First-principles data

Crystal & System & Functional & Remark & Result \\
\hline
non-crystalline SiO$_2$ with 4.1 surface OH groups per square nanometer & reaction [C2H3O2]* + Hf(NO3)4 → NO3* + [C2H3O2]Hf(NO3)3 at a full inhibitor layer of acetic acid (bound by AcOH + OH* → C2H3O2* + H2O; 3.4 per nm²), less one molecule per cell,, 1.45 nm² cell & r²SCAN+rVV10 & not checked against measurements; one patch of a glass that a learned potential made; the slab has a lower form & transition-state energy (relative to the separated reactants) 0.53 eV; activation barrier (from the adsorbed state) 2.02 eV; reaction energy (from the separated reactants to the adsorbed products) -0.53 eV; reaction energy (from the separated reactants to the separated products) 0.08 eV \\
a-In-Zn-O (cation ratio In:Zn = 5:1) & In atom (bonded to 5 O; 3.57 Å from the defect) at interstitial H (charge +1; as a hydroxyl; nearest metals In at 2.4 Å, In at 2.5 Å, In at 2.6 Å, In at 2.8 Å and In at 3.3 Å) & LAK on r²SCAN geometries & such values missed their lab check, which had only other elements; a learned potential made the glass & quadrupole coupling C_Q of ¹¹⁵In 255 MHz \\